First-principles data

PtReTe₄ (P2/m, No. 10) by optB88-vdW → cell volume per atom 27.1 A^3/atom